Simulation summary

sodium lanthanum titanium oxide (NaLaTi2O6) [No. 123], +1.6% uniaxial deformation along [110] by MACE-MPA-0 (machine-learned potential) -> volume 12.0 Å³/atom
GdCoPbSi2 [Aem2], at 10 GPa by PBEsol+U+SOC -> magnetic moment 1.40 μB/atom
TlNbOBr4 [No. 5], +1.6% (010) biaxial strain by B1WC -> calculated band gap 1.98 eV
CTe2 [No. 60], under an applied pressure of 1 GPa by HSE06+D3 (remark: without LO-TO splitting) -> highest zone-center phonon 1142 cm-1
UPdIn [P-62m] by optB88-vdW+SOC -> density of states within about 0.2 eV of the Fermi level 1.873 states/eV per atom, largest spin moment on one atom 1.857 μB, largest orbital moment on one atom, in size 2.438 μB [measured: ordered moment = 1.5 μB (ZrNiAl type, single crystal, for U, square-up +-++- structure below 8.5 K, neutron diffraction)]
Ge2SSe [No. 31], +1.6% biaxial strain in (010), no Poisson relaxation by r²SCAN+rVV10 -> hole mass (harmonic mean over directions) 2.175 m_e
Ca2NCl [No. 166] by DFT-PBEsol (remark: without LO-TO splitting) -> highest zone-center phonon 431 cm-1
tungsten titanium sulfide (WTi2S6) [No. 187] by BEEF-vdW -> formation energy -1.07 eV/atom
wurtzite MgS, B4-type starting model by vdW-DF-cx (remark: doubtful: it includes the strain energy of another functional's geometry) -> formation energy -1.55 eV/atom [measured: MgS (Fm-3m): formation enthalpy = -346 kJ/mol (298.15 K)]
Mn3Co4Ni5 intermetallic [No. 25] by DFT-PBEsol -> density of states within about 0.4 eV of the Fermi level 1.398 states/eV per atom, spin polarisation near the Fermi level 27.91 %, largest spin moment on one atom 2.592 μB
CaRuPb2O6 [R-3] by DFT-r2SCAN -> density of states within about 0.2 eV of the Fermi level 0.204 states/eV per atom, spin polarisation near the Fermi level 97.62 %, largest spin moment on one atom 1.340 μB
magnesium manganese selenide (MgMnSe2) [No. 115], -1% (001) biaxial strain by TASK -> hole mass (harmonic mean over directions) 0.529 m_e, largest spin moment on one atom 4.462 μB
CSe2 [No. 205] by r²SCAN+D3(BJ) -> volume 29.9 Å³/atom
tantalum cobalt silicide (TaCoSi) [No. 216] by DFT (LDA) -> onset of strong absorption (10 per μm) 1.778 eV, reflectance at 589 nm 50.77 %, refractive index at 589 nm 5.753, extinction coefficient at 589 nm 1.070, refractive index at 193 nm 1.864, extinction coefficient at 193 nm 2.990
Ga3PAs2 [No. 164] by PBEsol+D3 -> volume 17.8 Å³/atom
Ni5Ga3 [Cmmm] by DFT (LDA) -> formation energy -0.43 eV/atom